Within HSE06 on r²SCAN+rVV10 geometries, wurtzite Al0.75Sc0.25N with 2.08% La on the cation sublattice (fully relaxed, one Al35Sc12LaN48 SQS, lowest unconstrained polarization switching pathway found for 48 f.u.) is found to have a theoretical band-gap energy (at the transition state) of 3.97 eV. TiO2 crystallized in the anatase phase ((100) epilayer, biaxial strain -3%, SG Imma) was studied in HSE06 on r²SCAN+rVV10 geometries (remark: not checked against measurements; its symmetry isn't settled), where its theoretical band-gap energy equals 3.67 eV. Within HSE06 on r²SCAN+rVV10 geometries, polar HfO2 (Pca2_1, No. 29) with 12.5% overall cation-site Y occupancy built up by successively filling adjacent cation layers parallel to the bc plane and 3.12% of the O positions left empty to compensate (no external stress, supercell composition Hf28Y4O62) (remark: not checked against measurements) is found to have a theoretical band-gap energy (counting any defect levels) of 5.53 eV. Sc-Ta co-doped m-ZrO2 (P21/c), 6.25 cat% Sc and 6.25 cat% Ta (0 GPa, Zr28Sc2Ta2O64 quasirandom supercell, single configuration) was studied in HSE (remark: not checked against measurements), where its theoretical band-gap energy (counting any defect levels) equals 5.14 eV. Within r²SCAN, h-BN-like Al0.67Sc0.33N with 4.17% Lu substitution on the cation sublattice, layers constrained to be planar (0 GPa, Al30Sc16Lu2N48 quasirandom supercell, single configuration) (remark: the same calculation in HSE06 missed its lab check) is found to have a theoretical band-gap energy (counting any defect levels) of 1.72 eV. Within r²SCAN+rVV10, monoclinic HfO2, space group P21/c, doped with dysprosium (18.8% of cation sites) and containing 4.69% compensating oxygen vacancies (0 GPa, Hf26Dy6O61 quasirandom supercell, single configuration) (remark: not checked against measurements; 4f levels left out) is found to have a theoretical band-gap energy (counting any defect levels) of 4.29 eV. Within r²SCAN, halite-type Al0.75Sc0.25N with gadolinium replacing 16.7% of the host cations (0 GPa, Al28Sc12Gd8N48 quasirandom supercell, single configuration) (remark: the same calculation in HSE06 missed its lab check; 4f levels left out) is found to have a theoretical band-gap energy (counting any defect levels) of 1.28 eV. Within HSE06 on r²SCAN+rVV10 geometries, antipolar orthorhombic (Pbca) Hf0.5Zr0.5O2 (clamped to the polar phase's (111) plane at -3% biaxial strain, in its own lowest orientation, one quasi-random Hf16Zr16O64 cell) (remark: not checked against measurements) is found to have a theoretical band-gap energy of 5.70 eV. Within HSE06 on r²SCAN+rVV10 geometries, a bilayer of WSSe (Se-W-S from the bottom) on MoSSe (Se-Mo-S from the bottom) in AbA BcB stacking (sites lettered from the bottom, anions in capitals, strained to a common lattice) (remark: not checked against measurements) is found to have a theoretical band-gap energy of 1.03 eV. Within HSE06 on r²SCAN+rVV10 geometries, wurtzite GaN with Lu on 8.33% of the cation sites ((0001) film at -1% biaxial strain, one quasi-random Ga44Lu4N48 cell) (remark: this method missed its lab check) is found to have a theoretical band-gap energy (counting any defect levels) of 3.36 eV. an 8-layer stack of H-MoTe2 in AbA BcB CaC AbA BcB CaC AbA BcB stacking (stacking written from the bottom layer up, anion sites capitalized) was studied in HSE06 on r²SCAN+rVV10 geometries (remark: not checked against measurements), where its theoretical band-gap energy equals 1.12 eV. Within HSE06 on r²SCAN+rVV10 geometries, polar orthorhombic (Pca21) HfO2 with Si on 6.25% of the cation sites (epitaxially strained to the (001) plane of the polar phase at -3% biaxial strain, in its own lowest-energy orientation, single Hf30Si2O64 SQS) (remark: not checked against measurements) is found to have a theoretical band-gap energy (counting any defect levels) of 6.01 eV. P42/nmc-phase ZrO2 with 6.25% Ge on the cation sublattice, dopants filling neighbouring cation planes one by one, the planes normal to the b axis of the polar phase (no external stress, supercell composition Zr30Ge2O64) was studied in HSE (remark: not checked against measurements), where its theoretical band-gap energy (counting any defect levels) equals 5.83 eV. anatase TiO2 with 1 Ba for Ti and 1 O vacancy in 8 formula units (lowest arrangement found, stress-free, space group Cm) was studied in HSE06 on r²SCAN+rVV10 geometries (remark: not checked against measurements; the anatase cell is probably only metastable; the anatase cell is partly reconstructed; functionals give different space groups), where its theoretical band-gap energy equals 3.62 eV. Within HSE06 on r²SCAN+rVV10 geometries, HfO2 (Pbcn, SG 60) (epitaxial constraint: polar phase (101), biaxial strain +2%, orientation chosen by lowest energy for this phase) (remark: not checked against measurements) is found to have a theoretical band-gap energy of 6.77 eV. Within HSE06 on r²SCAN+rVV10 geometries, sphalerite-type GaN with 18.8% Be occupancy of the cation sites and a compensating vacancy fraction of 6.25% on the N sites (0 GPa, Ga39Be9N45 quasirandom supercell, single configuration) (remark: this method missed its lab check) is found to have a theoretical band-gap energy (counting any defect levels) of 2.27 eV.